Simulation summary

At the r2SCAN+rVV10 and r2SCAN level, Ge2P2S6 (space group Pc) (remark: signs depend on the cell's orientation) shows a piezoelectric stress coefficient e11 of -0.85 C/m², a piezoelectric stress coefficient e12 of -0.20 C/m², a piezoelectric stress coefficient e13 of -0.32 C/m², a piezoelectric stress coefficient e15 of -0.29 C/m², a piezoelectric stress coefficient e24 of -0.06 C/m² and a piezoelectric stress coefficient e26 of -0.22 C/m².

According to HSE06 + SOC, Ag2HgSiSe2S2 (space group Fmm2) has a Seebeck coefficient S of the undoped material at 600 K of -599 uV/K and a Seebeck coefficient S of the undoped material at 900 K of -412 uV/K.

According to r2SCAN + SOC, electron carriers in As4MgSn2Zn (space group I-4) (remark: The undoped crystal's own electrons and holes change the coefficient by 10 μV/K or more up to 10¹⁸ per cm³ at 900 K, and the second set's often at heavier doping and lower temperature too. Those values hang on the gap, and on giving electrons and holes the same relaxation time. r2SCAN usually makes a gap too narrow. HSE06 gives these bands a gap of 0.93 eV) has a peak relaxation-time-normalized power factor at 300 K of 3.7 ×10¹⁰ W/(m K² s), a peak relaxation-time-normalized power factor at 600 K of 13 ×10¹⁰ W/(m K² s) and a peak relaxation-time-normalized power factor at 900 K of 27 ×10¹⁰ W/(m K² s).

At the r2SCAN + SOC level, electron carriers in F6SnZn2 (space group P-31m) shows a peak thermoelectric power factor per relaxation time at 600 K for a thermopower magnitude of 100 μV/K or more of 8.5 ×10¹⁰ W/(m K² s) and a peak thermoelectric power factor per relaxation time at 900 K for a thermopower magnitude of 100 μV/K or more of 18 ×10¹⁰ W/(m K² s).

According to r2SCAN+rVV10, SrLaAgSe3 (space group Pnma) (at 300 K) has a Λ_median of heat-carrying phonons of 18 nm, a κ-weighted median phonon speed of 1.7 km s⁻¹ and a τ_median of heat-conducting phonons of 9.9 ps.

At the r2SCAN and r2SCAN+rVV10 level, In2S3TeZn (space group P1) (remark: signs depend on the cell's orientation) shows a Pockels coefficient r63 of -4.39 pm/V, a Pockels coefficient r52 of -3.85 pm/V, a Pockels coefficient r41 of -3.73 pm/V, a Pockels coefficient r22 of -1.81 pm/V, a Pockels coefficient r11 of -1.46 pm/V and a Pockels coefficient r43 of -1.35 pm/V.

At the r²SCAN level, Ba2O3Sr (space group Fddd) (300 K) shows a lattice component of thermal conductivity (κl) of 2.3 W m⁻¹ K⁻¹, a κ_lat without phonon-isotope scattering of 2.3 W m⁻¹ K⁻¹, a lattice thermal conductivity at a grain size of 100 nm of 1.7 W m⁻¹ K⁻¹, a phononic thermal diffusivity of 1.2 mm²/s, an isochoric heat capacity Cv of 1.93 MJ/(m³ K) and a mode-heat-capacity-weighted average anharmonic linewidth as a percentage of frequency of 6.5.

According to r2SCAN + SOC, p-type transport in B2CaO6Sr2 (space group C2/m) has a Seebeck coefficient at 600 K and a carrier concentration of 1e+18 cm⁻³ of 717 uV/K, a Seebeck coefficient at 600 K and a carrier concentration of 1e+19 cm⁻³ of 519 uV/K, a Seebeck coefficient at 600 K and a carrier concentration of 1e+20 cm⁻³ of 322 uV/K and a Seebeck coefficient at 600 K and a carrier concentration of 1e+21 cm⁻³ of 140 uV/K.

At the r2SCAN+rVV10 level, ErSe2Tl (space group R-3m) (600 K) shows an a-axis κph within one 100 nm crystallite of 0.72 W m⁻¹ K⁻¹, a b-axis lattice thermal conductivity of a single 100 nm grain of 0.72 W m⁻¹ K⁻¹ and a lattice contribution to the thermal conductivity along c within one grain of size 100 nm of 0.48 W m⁻¹ K⁻¹.

At the r2SCAN + SOC level, S8Sn2Zr3 (space group C2/m) (remark: The undoped crystal's own electrons and holes change the coefficient by 10 μV/K or more up to 10¹⁸ per cm³ at 600 K and up to 10¹⁹ at 900 K, and the second set's often at heavier doping and lower temperature too. Those values hang on the gap, and on giving electrons and holes the same relaxation time. r2SCAN usually makes a gap too narrow. HSE06 gives these bands a gap of 1.03 eV) shows a Seebeck coefficient S of the undoped material at 600 K of 78 uV/K and a Seebeck coefficient S of the undoped material at 900 K of 90 uV/K.

According to HSE06, IrO6RuSr2 (space group R-3) has a high-frequency dielectric constant of 14.5, a n of 3.81, a n_max − n_min of 0.113, an electronic zero-frequency reflectivity R(0) of 0.342 and a clamped-ion polarisability of 23.9 Å³ per formula unit.

According to r2SCAN+rVV10, hexagonal Rb3Sb (remark: without LO-TO splitting) has a highest Γ-point phonon frequency of 98 cm^-1.

According to r²SCAN, VCoGe (space group F-43m) (remark: signs depend on the cell's orientation) has a d14 of -16.2 pC/N.

At the HSE06 level, N4Th3 (space group R-3m) shows a high-frequency dielectric constant of 7.51, a n of 2.74, a n_max − n_min of 0.086, an electronic zero-frequency reflectivity R(0) of 0.217 and a clamped-ion polarisability of 19.4 Å³ per formula unit.

At the r²SCAN level, Cd4BeS5 (space group I-4) shows a C11 of 90.8 GPa, a C12 of 49.8 GPa, a C13 of 57.4 GPa, a C33 of 87.2 GPa, a C44 of 32.2 GPa and a C66 of 25.7 GPa.

According to HSE06 + SOC, holes in Ca2PtO4 (space group Cmmm) has a Seebeck coefficient at 900 K and a carrier concentration of 1e+18 cm⁻³ of 767 uV/K, a Seebeck coefficient at 900 K and a carrier concentration of 1e+19 cm⁻³ of 569 uV/K, a Seebeck coefficient at 900 K and a carrier concentration of 1e+20 cm⁻³ of 371 uV/K and a Seebeck coefficient at 900 K and a carrier concentration of 1e+21 cm⁻³ of 181 uV/K.

According to HSE06 + SOC, As4HfNi3PdZr2 (space group Pm) has an electrical conductivity per relaxation time σ/τ of the undoped material in its most conductive direction at 300 K of 37 ×10¹⁸ per Ω m s, an electrical conductivity per relaxation time σ/τ of the undoped material in its most conductive direction at 600 K of 41 ×10¹⁸ per Ω m s, an electrical conductivity per relaxation time σ/τ of the undoped material in its most conductive direction at 900 K of 45 ×10¹⁸ per Ω m s, an undoped electrical conductivity normalised by relaxation time τ (second principal axis, 300 K) of 33 ×10¹⁸ per Ω m s, an undoped electrical conductivity normalised by relaxation time τ (second principal axis, 600 K) of 35 ×10¹⁸ per Ω m s and an undoped electrical conductivity normalised by relaxation time τ (second principal axis, 900 K) of 36 ×10¹⁸ per Ω m s.

At the r2SCAN+U level, MnNbO6Sr2 (space group I4/m) (remark: has imaginary modes) shows a frequency of the most unstable phonon mode of -285 cm^-1 and a highest phonon frequency ω_max of 830 cm^-1.

At the r2SCAN and r2SCAN+rVV10 level, Ca3GeSe4 (space group Pmm2) shows a static relative permittivity of 34.

According to r²SCAN, Ca2ClN (space group R-3m) (300 K) has an a-axis κph within one 100 nm crystallite of 7.3 W m⁻¹ K⁻¹, a b-axis lattice thermal conductivity of a single 100 nm grain of 7.3 W m⁻¹ K⁻¹ and a lattice contribution to the thermal conductivity along c within one grain of size 100 nm of 3.1 W m⁻¹ K⁻¹.

At the r²SCAN level, Sc2Se3 (space group C2/m) shows a vibrational frequency with the highest IR intensity of 186 cm^-1, an integrated intensity of the strongest infrared absorption band of 843 km/mol, a total integrated IR intensity of 3102 km/mol and a wavenumber of the highest-lying longitudinal polar phonon of 312 cm^-1.

At the r2SCAN+rVV10 and r2SCAN level, Bi2O4Zn (space group C2/m) shows an average ħω_LO of 44 meV.

At the r2SCAN+rVV10 and r2SCAN level, SSe2 (space group P2_1) shows a most intense Raman peak of 328 cm^-1, a % of total integrated Raman intensity in the dominant peak of 24, a scattering efficiency per unit path length and solid angle of the strongest Raman peak of 5400 ×10⁻⁹ per cm per sr, a total Raman scattering efficiency S of 23000 ×10⁻⁹ per cm per sr and an average electronic dielectric constant of 7.60.

According to r²SCAN, AgBaS3Sc (space group P2_1/m) has a centroid of the Ag-projected phonon DOS of 91 cm^-1, a centroid of the Ba-projected phonon DOS of 84 cm^-1, a centroid of the Sc-projected phonon DOS of 193 cm^-1 and a centroid of the S-projected phonon DOS of 218 cm^-1.

At the r²SCAN level, BaCrCuSe3 (space group P2_1/m) (600 K) shows a κ_lat (a axis) of 0.81 W m⁻¹ K⁻¹, a LTC along the b-axis of 1.6 W m⁻¹ K⁻¹ and a lattice thermal conductivity along the c axis of 0.97 W m⁻¹ K⁻¹.

According to r²SCAN, MoO3 (space group Pna2_1) (300 K) has a κ_lat (a axis) of 3.9 W m⁻¹ K⁻¹, a LTC along the b-axis of 3.8 W m⁻¹ K⁻¹ and a lattice thermal conductivity along the c axis of 6.7 W m⁻¹ K⁻¹.

According to r2SCAN+rVV10, AgGeInTe4 (space group I-4) has a 298 K rms displacement ⟨u_c²⟩^(1/2) of silver atoms of 0.159 Å, a square root of the mean-square displacement (MSD) of Ag along an axis normal to c at 298 K of 0.153 Å, a 298 K rms displacement ⟨u_c²⟩^(1/2) of indium atoms of 0.126 Å, a square root of the mean-square displacement (MSD) of In along an axis normal to c at 298 K of 0.131 Å, a 298 K rms displacement ⟨u_c²⟩^(1/2) of germanium atoms of 0.112 Å and a square root of the mean-square displacement (MSD) of Ge along an axis normal to c at 298 K of 0.116 Å.

At the r²SCAN level, Ge6N8Sr (space group Imm2) shows a powder SHG coefficient of 3.70 pm/V, a largest nonlinear optical coefficient d with fundamental and second harmonic polarised in the same direction of 8.38 pm/V and a nonlinear optical Miller delta δM of 0.057 pm/V.

At the r²SCAN level, ordered Hf0.5Zr0.5O2 (space group I4_1/a) shows an E_hull of 38 meV per atom, a cohesive energy Ec of 7.64 eV atom⁻¹, a D_calc of 8.25 g/cm3 and a formation energy with SOC of -3.732 eV atom⁻¹.

At the r²SCAN level, BaO9Ti4 (space group Pmmn) (300 K) shows a 100 × F_cubic/F_harmonic at classical thermal displacements of 15, a percentage share of four-phonon interactions in the scattering of heat-conducting phonons of 10 and a tunnelling contribution as a percentage of thermal conductivity of 29.

At the r²SCAN level, BaAgScF6 (space group P-31c) (remark: has imaginary modes; without LO-TO splitting) shows a highest Γ-point phonon frequency of 524 cm^-1.

According to HSE06 + SOC, Bi2LaLi3 (space group P-3m1) has a Seebeck coefficient S of the undoped material at 300 K of -20 uV/K, a Seebeck coefficient S of the undoped material at 600 K of -17 uV/K and a Seebeck coefficient S of the undoped material at 900 K of -10 uV/K.